Compound; Space group; Case; Theory; Remark; Result
rhombohedral CsClF6; R-3m; -; HSE06; doubtful: two programs disagree under PBEsol; "refractive index at 193 nm 1.449; extinction coefficient at 193 nm 0.000"
rhombohedral W2RuCo3; R-3m; -; r2SCAN; -; refractive index at 193 nm 1.216
trigonal ordered Ga1.5Al1.5N2Sb; P3m1; -; PBEsol; -; refractive index at 193 nm 1.369
Mo2Cu3; P4/nmm; -; LDA; -; refractive index at 193 nm 1.031
orthorhombic PbAl2ZrO6; Amm2; -; PBEsol; -; "refractive index at 193 nm 2.854; extinction coefficient at 193 nm 1.304; long-wavelength refractive index (mean over directions) 2.237"
tetragonal CdHfF6; P4/mmm; (001)-plane biaxial strain: -2.25%; r2SCAN; -; "refractive index at 193 nm 1.655; extinction coefficient at 193 nm 0.152"
tetragonal CdPbSeTe; P4/nmm; 4 GPa; PBEsol+D3(BJ); -; "refractive index at 193 nm 1.243; extinction coefficient at 193 nm 1.738"
orthorhombic Ag3CuAl4; Pmmm; -; r2SCAN; doubtful: two programs disagree under PBEsol; refractive index at 193 nm 0.915
cubic ordered ZrAuAl0.25Ga0.75; P-43m; -; PBEsol; doubtful: two programs disagree under PBEsol; refractive index at 193 nm 1.521
hexagonal Pt2Si3; P63/mmc; +1% [11-20] uniaxial strain; r2SCAN; doubtful: two programs disagree under PBEsol; refractive index at 193 nm 1.999
tetragonal ordered Cs0.5K0.5CaP; P4mm; -; PBEsol; -; "refractive index at 193 nm 1.265; extinction coefficient at 193 nm 1.060; long-wavelength refractive index (mean over directions) 2.416"
PdIn2F5; P4/mmm; +2% biaxial strain in the (001) plane; MVS; -; "refractive index at 193 nm 0.966; extinction coefficient at 193 nm 1.357"
AlB3N3P; Amm2; -; PBEsol; -; "refractive index at 193 nm 2.550; extinction coefficient at 193 nm 1.494"
Cs2Ba2PAs; P4mm; -; PBEsol; doubtful; refractive index at 193 nm 1.154
orthorhombic CrRuP; Pnma; 7.5 GPa; PBEsol; -; "refractive index at 193 nm 1.991; extinction coefficient at 193 nm 2.061"
cubic PdPt3Ge8; Pm-3m; -; AM05; -; "refractive index at 193 nm 1.272; extinction coefficient at 193 nm 2.616"
monoclinic Pt2Cu3Au3; Pm; ordered, space group Pm, 33% unlike pairs; PBEsol; doubtful: two programs disagree under PBEsol; refractive index at 193 nm 1.381
orthorhombic MnAu5; Pmmn; ferromagnetic; r2SCAN; doubtful: two programs disagree under PBEsol; refractive index at 193 nm 1.395
monoclinic Ba2GeS3; C2/c; -; HSE03; doubtful; refractive index at 193 nm 1.759
orthorhombic V3C; Cmcm; -; PBEsol; -; refractive index at 193 nm 1.656
trigonal AuAgCu6In4; P3m1; -; PBEsol; doubtful: two programs disagree under PBEsol; refractive index at 193 nm 1.022
L12 Pd3Sn; Pm-3m; -; r2SCAN; doubtful: two programs disagree under PBEsol; refractive index at 193 nm 1.444
hexagonal WAu5; P-62m; (0001)-plane biaxial strain: +2.4%; r2SCAN; doubtful: two programs disagree under PBEsol; refractive index at 193 nm 1.277
orthorhombic Au6InSn; Cmmm; [100]–[010] shear strain: +2.25%; PBEsol; doubtful: two programs disagree under PBEsol; refractive index at 193 nm 1.101